First-principles data

OH-bearing amorphous SiO2, rearranged, recoil ejection of Si from the surface, kick along the outward normal to the Si atom and not to its ligands, which has 4 Si-O bonds to the surface or its ligands and lies 2.57 Å below the highest atom, 1.45 nm² cell at 0 K, one trajectory after a recoil of 29.8 eV
functional: r²SCAN molecular dynamics
remark: a learned potential made the glass
Si(OH) exit angle relative to the normal as it clears the surface: 16 deg
in-plane translational energy of Si(OH) on leaving the surface: 0.30 eV
rovibrational kinetic energy of Si(OH) as it clears the surface: 1.14 eV
kinetic energy Ek of the slab as the Si(OH) comes free of the surface: 2.85 eV
maximum substrate atom displacement at the moment of Si(OH) escape: 1.96 Å

HF-modified (0.9 nm⁻²) reconstructed a-InGaZnO4 surface with OH, recoil ejection of GaF from the surface, kick along the outward normal to the group GaF as a whole, which has 4 Ga-O bonds to the surface and whose Ga lies 1.70 Å below the highest atom, 1.16 nm² cell at 0 K, one trajectory after a recoil of 13.96 eV
functional: r²SCAN molecular dynamics
remark: a learned potential made the glass
GaFO(OH) exit angle relative to the normal as it clears the surface: 21 deg
in-plane translational energy of GaFO(OH) on leaving the surface: 0.29 eV
rovibrational kinetic energy of GaFO(OH) as it clears the surface: 0.80 eV
kinetic energy Ek of the slab as the GaFO(OH) comes free of the surface: 1.91 eV
maximum substrate atom displacement at the moment of GaFO(OH) escape: 3.21 Å